{"formula": "α-cristobalite SiO₂(101) surface with a single-silanol density of 4.9 nm⁻²", "case": "reaction O-AlMe2* + H2O + H2O → O-AlMe(OH)* + CH4 + H2O (co-reactant's ligand exchange; following O-H* + AlMe3 → O-AlMe2* + CH4; the grafted Al is bonded to one O and one OH of the surface), 1.63 nm² supercell", "xc": "r²SCAN+rVV10", "remark": "this method missed its lab check on barriers", "E_TS − E(separated reactants) [eV]": -0.91, "reverse activation energy from the adsorbed products [eV]": 1.37, "overall energy barrier including desorption (largest rise from any state to a later one) [eV]": 0.66}